Simulation summary

At the r²SCAN with semicore states level, an O atom (bonded to 1 Ga and 2 Zn at 1.85 to 1.92 Å) (the lower in coupling of 2 such) in amorphous In-Ga-Zn-O (In:Ga:Zn = 1:3:6) (melt-quench model no. 6, without defects) (remark: such values missed their lab check; a learned potential made the glass) shows a nuclear quadrupole coupling constant C_Q of ¹⁷O of 5.36 MHz.

According to DFT (r2SCAN), an O atom (bonded to 1 In and 2 Ga; 3.20 Å from the defect) (the higher in coupling of 2 such) at an O vacancy (charge 0; the missing O was bonded to 3 Ga; nearest metals Ga at 1.4 Å, Ga at 1.6 Å, Ga at 2.8 Å, Ga at 3.2 Å and Ga at 3.4 Å) in amorphous In-Ga oxide (In:Ga = 1:5) (remark: such values missed their lab check; a learned potential made the glass) has a nuclear quadrupole coupling constant C_Q of ¹⁷O of 5.29 MHz and an asymmetry η_Q of the quadrupole coupling tensor of 0.21.

At the DFT (r2SCAN) level, an O atom (bonded to 1 In, 1 Ga and 1 Zn; 2.80 Å from the defect) at an O vacancy with one H 2.6 Å away (charge -1; as H on metal; the missing O was bonded to 1 In, 1 Ga and 1 Zn; the metals nearest to the vacant site are In at 1.5 Å, Ga at 1.6 Å, Ga at 2.6 Å, Ga at 3.5 Å and Ga at 3.6 Å) in InGaZnO4 (amorphous) (remark: such values missed their lab check; a learned potential made the glass; the structure isn't a minimum in HSE06; metals trap two of the electrons, and in HSE06 such forms are almost never as stable as charge +1; the sign means little, as η is near 1) shows a nuclear quadrupole coupling constant C_Q of ¹⁷O of 4.11 MHz and an asymmetry η_Q of the quadrupole coupling tensor of 0.98.

According to LAK on r²SCAN geometries, an O atom (bonded to 3 In and 1 Zn at 2.05 to 2.26 Å) in amorphous oxide of In and Zn in the atomic ratio 2:1 (melt-quench model no. 7, without defects) (remark: such values missed their lab check; a learned potential made the glass) has a nuclear quadrupole coupling constant C_Q of ¹⁷O of 3.37 MHz.

At the r²SCAN with semicore states level, an O atom (bonded to 2 In and 2 Zn at 2.00 to 2.26 Å) in amorphous In-Ga-Zn-O (In:Ga:Zn = 2:1:3) (melt-quench model no. 4, without defects) (remark: such values missed their lab check; a learned potential made the glass) shows a nuclear quadrupole coupling constant C_Q of ¹⁷O of 2.33 MHz.

At the r²SCAN with semicore states level, an O atom (bonded to 2 Ga and 1 Zn at 1.83 to 1.91 Å) in amorphous oxide of Ga and Zn in the atomic ratio 1:1 (melt-quench model no. 8, without defects) (remark: such values missed their lab check; a learned potential made the glass) shows a nuclear quadrupole coupling constant C_Q of ¹⁷O of 4.39 MHz.

According to HSE06 on r²SCAN geometries, an O atom (bonded to 2 In and 1 Ga; to 3 In and 1 Ga without the defect; 3.31 Å from the defect) at interstitial H (charge +1; as a hydroxyl; nearest metals Ga at 2.5 Å, In at 2.6 Å, In at 2.9 Å, Ga at 3.1 Å and Ga at 3.2 Å) in amorphous In-Ga oxide (In:Ga = 1:1) (remark: such values missed their lab check; a learned potential made the glass; the sign means little, as η is near 1) has a nuclear quadrupole coupling constant C_Q of ¹⁷O of -4.25 MHz.

At the DFT (r2SCAN) level, an O atom (bonded to 3 In; 3.40 Å from the defect) at an O vacancy with one H 3.3 Å away (charge -1; as H on metal; the missing O was bonded to 3 In; the metals nearest to the vacant site are In at 1.4 Å, In at 1.9 Å, In at 2.3 Å, In at 3.1 Å and In at 3.8 Å) in In2O3 (amorphous) (remark: such values missed their lab check; a learned potential made the glass; metals trap two of the electrons, and in HSE06 such forms are almost never as stable as charge +1) shows a nuclear quadrupole coupling constant C_Q of ¹⁷O of 5.53 MHz and an asymmetry η_Q of the quadrupole coupling tensor of 0.29.

At the DFT (r2SCAN) level, an O atom (bonded to 1 In and 2 Ga; 3.87 Å from the defect) at interstitial H (charge -1; as a hydroxyl; nearest metals Ga at 2.3 Å, Ga at 2.4 Å, Ga at 2.6 Å, Ga at 3.0 Å and In at 3.3 Å) in amorphous oxide of In and Ga in the atomic ratio 1:2 (remark: such values missed their lab check; a learned potential made the glass; metals trap two of the electrons, and in HSE06 such forms are almost never as stable as charge +1) shows a nuclear quadrupole coupling constant C_Q of ¹⁷O of 4.46 MHz and an asymmetry η_Q of the quadrupole coupling tensor of 0.87.

According to LAK on r²SCAN geometries, an O atom (bonded to 2 In and 2 Zn; 3.24 Å from the defect) at an O vacancy holding two H (charge 0; as two H on metals; the missing O was bonded to 2 In and 2 Zn; nearest metals Zn at 1.9 Å, In at 2.4 Å, Zn at 2.6 Å, In at 2.8 Å and Zn at 3.0 Å) in amorphous oxide of In and Zn in the atomic ratio 1:2 (remark: such values missed their lab check; a learned potential made the glass) has a nuclear quadrupole coupling constant C_Q of ¹⁷O of 1.86 MHz.

At the HSE06 on r²SCAN geometries level, an O atom (bonded to 1 Ga and 2 Zn; 3.83 Å from the defect) at an O vacancy with one H 3.4 Å away (charge +1; as H on metal; the missing O was bonded to 2 Ga and 1 Zn; the metals nearest to the vacant site are Ga at 1.7 Å, Ga at 2.0 Å, Zn at 2.1 Å, Ga at 3.3 Å and Zn at 3.4 Å) in amorphous oxide of Ga and Zn in the atomic ratio 2:1 (remark: such values missed their lab check; a learned potential made the glass) shows a nuclear quadrupole coupling constant C_Q of ¹⁷O of 5.78 MHz.

At the HSE06 on r²SCAN geometries level, an O atom (bonded to 1 In and 2 Ga; 2.99 Å from the defect) at an O vacancy (charge 0; the missing O was bonded to 1 In, 1 Ga and 1 Zn; nearest metals Ga at 1.5 Å, In at 1.6 Å, Zn at 2.2 Å, Ga at 3.3 Å and Ga at 3.6 Å) in amorphous In-Ga-Zn-O (In:Ga:Zn = 1:4:1) (remark: such values missed their lab check; a learned potential made the glass) shows a nuclear quadrupole coupling constant C_Q of ¹⁷O of 5.64 MHz.

According to LAK on r²SCAN geometries, an O atom (bonded to 1 In and 3 Zn; 3.27 Å from the defect) at an O vacancy holding two H (charge +2; as one H on metal and a hydroxyl; the missing O was bonded to 2 In, 1 Ga and 1 Zn; nearest metals Zn at 2.0 Å, In at 2.2 Å, In at 2.3 Å, Ga at 2.5 Å and In at 3.4 Å) in amorphous In-Ga-Zn-O (In:Ga:Zn = 1:2:1) (remark: such values missed their lab check; a learned potential made the glass) has a nuclear quadrupole coupling constant C_Q of ¹⁷O of -2.18 MHz.

According to LAK on r²SCAN geometries, an O atom (bonded to 2 Ga and 1 Zn at 1.85 to 2.02 Å) in amorphous oxide of Ga and Zn in the atomic ratio 1:2 (melt-quench model no. 5, without defects) (remark: such values missed their lab check; a learned potential made the glass) has a nuclear quadrupole coupling constant C_Q of ¹⁷O of -3.84 MHz.

At the DFT (r2SCAN) level, an O atom (bonded to 1 Ga and 2 Zn; 3.66 Å from the defect) at interstitial H (charge -1; as a hydroxyl; nearest metals Zn at 2.5 Å, Ga at 2.5 Å, Zn at 2.6 Å, Ga at 2.7 Å and Zn at 2.8 Å) in amorphous In-Ga-Zn-O (In:Ga:Zn = 1:1:2) (remark: such values missed their lab check; a learned potential made the glass; metals trap two of the electrons, and in HSE06 such forms are almost never as stable as charge +1; includes a lasting rearrangement of the glass) shows a nuclear quadrupole coupling constant C_Q of ¹⁷O of 4.71 MHz and an asymmetry η_Q of the quadrupole coupling tensor of 0.42.

According to DFT (r2SCAN), an O atom (bonded to 1 Ga and 3 Zn; 3.15 Å from the defect) at an O vacancy holding two H (charge +2; as one H on metal and a hydroxyl; the missing O was bonded to 1 Ga and 3 Zn; nearest metals Ga at 1.7 Å, Zn at 2.1 Å, Zn at 2.1 Å, Zn at 2.3 Å and Zn at 3.4 Å) in amorphous oxide of Ga and Zn in the atomic ratio 1:5 (remark: such values missed their lab check; a learned potential made the glass) has a nuclear quadrupole coupling constant C_Q of ¹⁷O of 3.02 MHz and an asymmetry η_Q of the quadrupole coupling tensor of 0.16.